Simulation summary

We ran PBEsol on HSE06 geometries on the aluminum–beryllium complex (AlSi–BeSi) in 4H-SiC (space group No. 186) (4H polytype, charge -1, spin 1, on the hexagonal site of Si and the hexagonal site of Si, about C1 symmetry, nucleus: Si with 4 C at 1.84 to 1.90 Å, 1.87 Å from the atom with the most spin) (remark: the ground state is unsure; the isotropic part lacks core polarization) and found that its ²⁹Si isotropic hyperfine coupling constant is 7.90 MHz and its ²⁹Si anisotropic hyperfine parameter b (with A∥ = a + 2b) is -0.39 MHz. When interstitial O near the a-Al$_{2}$O$_{3}$/a-SiO$_{2}$ interface (distance to interface 1 = 2.7 Å, in a-Al$_{2}$O$_{3}$, local coordination 1 Al + 1 Si at q = 0, 3 Al at q = -2) is calculated with r2SCAN (remark: one site in one model; a metastable level in HSE06; the defect moves or rebonds away from this site; its depth differs with its charge; the same calculation in HSE06 missed its lab check), the (0/-1) charge transition level above the a-Al$_{2}$O$_{3}$ VBM is 0.92 eV. We ran HSE06 ΔSCF on r2SCAN+rVV10 geometries on a surface Ga atom (bonded to 4 O, and to Cl of the adsorbate; 0.3 Å below the adsorbate-free surface's top heavy atom) beside reacted HfCl4 (split into Cl3Hf (on Ga and O) and Cl (on Ga)) on beta-Ga$_{2}$O$_{3}$ (010) (clean surface) (coverage 0.73 × 10¹⁴ cm⁻²) (remark: its lab check passed, but had no case like this; the surface is metastable, as it has a lower form; other products may be lower) and found that its Ga 2p3/2 relative binding energy (substrate line set to zero) is 0.14 eV. When the reaction As4(g) → As4* (adsorption of a growth species) on unpassivated clean GaSb(110) surface (lateral cell area of 1.58 nm²) is calculated with r2SCAN+rVV10 (remark: not checked against measurements), the ΔE$_{ads}$ (negative when energetically favorable) is -0.76 eV. We ran r2SCAN on an O atom (bonded to 1 In and 2 Ga; 2.90 Å from the defect) (the higher in coupling of 2 such) at an O vacancy holding two H (charge 0; as two H on metals; the missing O was bonded to 2 In and 1 Ga; nearest metals Ga at 1.9 Å, Ga at 2.7 Å, In at 2.9 Å, Ga at 3.2 Å and In at 3.3 Å) in a-In-Ga-O (cation ratio In:Ga = 1:2) (remark: such values missed their lab check; a learned potential made the glass) and found that its ¹⁷O quadrupole coupling constant (C_Q) is 5.03 MHz and its asymmetry parameter of the nuclear quadrupole interaction is 0.70. When gaseous SnMe(NH2) (name: amido(methyl)tin) is calculated with G0W0@ωB97X-D3(BJ)//ωB97X-D3(BJ), the binding energy of occupied level 1, counted from the highest, with levels of like energy grouped is 8.4 eV. We ran r2SCAN+rVV10 on a shorted capacitor of polar (Pca21) Hf0.5Zr0.5O2 (001) between Mo(110) electrodes (8 cation planes thick, ordered alloy, bcc Mo strained to fit the film, abrupt single-domain model, polarization counted from cubic fluorite, polarized from bottom to top, with one added O atom between cation planes 3 and 4 from the bottom, one per 79 Å², neutral cell) (remark: not checked against measurements) and found that its shortest relaxed distance from the inserted O to a Zr is 2.14 Å, its distance from the added O to the nearest O (after relaxation) is 1.45 Å and its shortest relaxed distance from the inserted O to a Hf is 2.08 Å. When the (10$\bar{1}$0) surface of zirconium sulfide (ZrS$_{2}$) (space group No. 164) (stepped 1T slab (15.9 Å), 3.68 × 11.71 Å supercell, the Zr atom 1.58 Å deep relative to the outermost atom) is calculated with r2SCAN+rVV10, the Bader charge is 2.15 e and the minimum Zr-S distance is 2.428 Å.